According to r2SCAN+rVV10, MoSn₇Cd₈Cu₁₆Te₂₄Se₈ [Cm, monoclinic] has a volume of 28.1 Å³/atom.
According to DFT-r2SCAN, TiCr₂N₂H [P3̄m1, trigonal] has a bulk modulus of 169 GPa.
At the HSEsol level, YCu2ScTe4 [P2/m] (no spin) shows a theoretical band gap of 0.73 eV.
At the DFT-r2SCAN level, GaNb₃Si₅ [Cmcm, orthorhombic] shows a shear modulus of 98 GPa and a Young's modulus of 244 GPa.
According to HSEsol, RuMg₈Ag₁₆Si₇Se₃₂ [P4̄2m, tetragonal] has a net moment of 0.00 μB/atom.
According to DFT-r2SCAN, Cu₁₁Ni₄Co [R3m, rhombohedral] has a density of 9.24 g/cm³, an energy above competing phases of 43 meV/atom, a cohesive energy of 4.10 eV/atom and a states at Fermi level of 0.57 per eV per atom.
At the DFT-r2SCAN level, the (021) surface of Zr8ZnAl5 [Cmmm] shows a surface energy of 1.96 J/m2.
According to r2SCAN+rVV10, the (0001) surface of Ti3Te2S4 [P-3m1] has a work function of 5.77 eV.
According to DFT-HSE06, BeAc₂O₄ [P2₁/c, monoclinic] has a theoretical least direct gap of 5.48 eV and a theoretical band gap with spin-orbit coupling of 5.39 eV.
According to DFT-r2SCAN, Ti₃GaTl₉O₁₂ [P2₁, monoclinic] has a volume of 20.0 Å³/atom.
At the DFT-r2SCAN level, the Mo₆CuCa₁₇O₃₅F (110) surface [P1, triclinic] shows a surface energy of 0.91 J/m2.
According to DFT-r2SCAN, TaAlCa₂O₆ [P2₁/c, monoclinic] has a density of 5.76 g/cm³, an energy above competing phases of -31 meV/atom and a cohesive energy of 6.64 eV/atom.
At the r2SCAN+rVV10 level, Sc2Sn3Cl12 [Pm] shows a net moment of 0.00 μB/atom.
According to the study of a defect in DD-RSH-CAM (with r2SCAN+rVV10's lattice and size correction), a Te vacancy (V_Te) in AlAgSiTe₄ [I4̄, tetragonal] has a defect's donor level by DD-RSH-CAM, below the conduction-band bottom of 1.44 eV, a defect's acceptor level by DD-RSH-CAM, above the valence-band top of 1.25 eV and a distance of the anion vacancy's deepest level from a band edge, by DD-RSH-CAM of 0.74 eV.
According to DFT-r2SCAN, AuTaTiN [R3̄m, rhombohedral] has a volume of 13.9 Å³/atom.
According to DFT-r2SCAN, the VTa₂O₆ (101) surface [I4₁/amd, tetragonal] has a work function of 3.68 eV.
According to DFT-r2SCAN, the (110) surface of MnFe3Co4 [Im-3m] has a surface energy of 2.74 J/m2.
According to G0W0@r2SCAN (with r2SCAN's spin-orbit coupling added), diyttrium triselenide [C2/c, monoclinic] has a theoretical least direct gap by G0W0 with spin-orbit coupling of 2.64 eV and a theoretical excess of the least direct gap over the band gap by G0W0 with spin-orbit coupling of 0.11 eV.
At the DFT-r2SCAN level, HfCuAu [P4/nmm] shows a volume of 16.8 Å³/atom.
According to r2SCAN+rVV10, K₂GeSe₃ [P2₁/c, monoclinic] has a volume of 31.2 Å³/atom.
At the DFT-r2SCAN level, ZrGeAs [P4/nmm, tetragonal] shows a volume of 18.9 Å³/atom.
According to DFT-r2SCAN, MoAlBaKO₆ [F4̄3m, cubic] has a bulk modulus of 175 GPa.
According to DFT-r2SCAN, TaCu₂AgTe₂Se₂ [Cmm2, orthorhombic] has a volume of 26.7 Å³/atom.
At the DFT-r2SCAN level, lutetium tungstate [R3̄c, rhombohedral] shows a bulk modulus of 52 GPa.